DFT results

We ran MACE-MPA-0 (machine-learned potential) on Ca (space group Im3̄m) and found that its E − E_fcc is -0.43 meV atom⁻¹.